We ran GGA-PBEsol on PtRh3 (100) (I4/mmm) (3.8 Å thick layer) and found that its density of states within about 0.2 eV of the Fermi energy is 2.167 states/eV per atom. When PtMoTi3 (Cmcm) is calculated with GGA-PBEsol, the density of states within about 0.2 eV of the Fermi energy is 0.700 states/eV per atom. We ran GGA-PBEsol on NiPd (11-20) (P3m1) (7.9 Å thick layer) and found that its density of states within about 0.2 eV of the Fermi energy is 1.663 states/eV per atom, its near-EF spin polarization is -67.73 % and its largest atomic spin magnetic moment is 0.889 Bohr magnetons. When D022 vanadium trialuminide (100) (7.5 Å thick layer) is calculated with LDA, the density of states within about 0.2 eV of the Fermi energy is 0.717 states/eV per atom, the near-EF spin polarization is -0.83 % and the largest atomic spin magnetic moment is 0.716 Bohr magnetons. We ran TM on BiScSe (110) (P4/nmm) (10.8 Å thick layer) and found that its density of states within about 0.2 eV of the Fermi energy is 0.501 states/eV per atom. When TiBaH4 (11-20) (R-3m) (6.9 Å thick layer) is calculated with BLYP, the density of states within about 0.2 eV of the Fermi energy is 0.384 states/eV per atom. When ZnV2N (11-20) (R-3m) (7.1 Å thick layer) is calculated with r²SCAN, the density of states within about 0.2 eV of the Fermi energy is 0.604 states/eV per atom. When Cu3Al (P63/mmc) is calculated with WC, the density of states within about 0.2 eV of the Fermi energy is 0.310 states/eV per atom.